| formula | symmetry | case | method | work function [eV] | expt. |
|---|---|---|---|---|---|
| CsCl-type ruthenium monosilicide | Pm-3m, #221 | (211) surface plane | r²SCAN | 4.83 | - |
| PtGeTe | Pca21, #29 | (010) surface plane | r²SCAN+rVV10 | 5.09 | - |
| TcMn2Os | P4/mmm | (112) surface | r²SCAN | 4.23 | - |
| VMn4B3 | I4/mcm | (310) surface | r²SCAN | 4.09 | - |
| MnGaAs2 | I-42d | (100) surface | r²SCAN | 5.36 | - |
| Th2NiC | Cmcm | (150) surface, no spin | r²SCAN | 3.32 | - |
| manganese monogermanide | P63/mmc, #194 | (20-23) surface plane | r²SCAN | 4.55 | - |
| tungsten mononitride | Pnma, #62 | (001) surface plane | r²SCAN | 4.89 | WN (phase not stated): work function = 5 eV (capacitor top electrode material) |
| Mn4Ir3Ga | I-4m2 | (116) surface | r²SCAN | 4.61 | - |
| CaPd4Si2 | P42/mnm, #136 | (111) surface plane | r²SCAN | 3.84 | - |
| ErCrCoSi2 | P4/nmm, #129 | (111) surface plane | r²SCAN | 4.30 | - |
| tetragonal molybdenum(IV) oxide | - | (110) surface plane | r²SCAN | 5.36 | MoO2 (P21/c): work function = 5.9 eV (photoemission spectroscopy) |